Calculated properties

When B on Sb's site in zinc-blende GaSb (F-43m) (charge -2) is calculated with DFT-PBEsol, the B–Ga interatomic distance (4 closest Ga neighbours) is 2.13 Å.